Simulation summary

Task: estimate the rVV10 result for a sheet of AgGaP2S6 (C2) (1 layer).
Answer: E_form -0.33 eV atom⁻¹

Q: What does DFT (r2SCAN) give for the (110) surface plane of Ir3CoSi2 (No. 26) (film 6.9 angstroms in thickness)?
A: The net magnetic moment μ is 0.30 μB per atom.

Q: What does PET-OMat-S (machine-learned potential) give for the (110) surface plane of VNi2Al (No. 123) (film 3.7 angstroms in thickness)?
A: The surface energy per unit area is 2.10 J m-2.

Task: estimate the HSE06+D3(BJ) result for neutral V(S) (site 1 of 5) in TiPt4S10 (No. 164) (45-atom supercell).
Answer: theoretical largest eigenvalue gap in the neighborhood of the Fermi level 0.713 eV and theoretical energy separation between the highest filled and lowest empty states 0.000 eV

Task: estimate the MACE-MPA-0 (machine-learned potential) result for NbNiSi (No. 129).
Answer: E_form -0.74 eV atom⁻¹

Q: What does DFT (PBEsol) give for the (11-20) surface plane of ordered In0.2Ga0.8P0.2Sb0.8 (No. 160) (film 6.4 angstroms in thickness)?
A: The CBM depth below vacuum is 4.68 eV.

Q: What does r2SCAN-L give for As(S) (site 6 of 6) in NbSnS3Se (No. 156) (1 out of 18) (remark: doubtful: it includes the strain energy of another functional's geometry)?
A: The substitution energy is 1.39 eV.

Task: estimate the DFT (r2SCAN) result for neutral V(Sb) (10-fold site) in Hf5Sb3 (No. 69) (supercell of 32 atoms, under hafnium-rich conditions).
Answer: ΔEf 3.65 eV

Task: estimate the PET-MAD-S 1.6 (machine-learned potential) result for TiV2 (No. 139).
Answer: stiffness matrix element C11 152.6 GPa, stiffness matrix element C12 77.96 GPa, stiffness matrix element C13 81.28 GPa, stiffness matrix element C33 186.2 GPa and stiffness matrix element C44 -11.10 GPa

Task: estimate the DFT (r2SCAN) result for Y4InSeS2 (No. 119).
Answer: compression modulus 76 GPa

Task: estimate the HSEsol result for Y substituting for Ca (10-fold site) in Ca5Pt2 (P-1) (1 in 20).
Answer: density of electronic states g(E) within roughly 0.4 eV on either side of the Fermi level 0.470 states/eV per atom

Q: What does vdW-DF2 give for I(S) in 1T-TaS2 (with 25% iodine)?
A: The density of electronic states g(E) within roughly 0.4 eV on either side of the Fermi level is 0.682 states/eV per atom.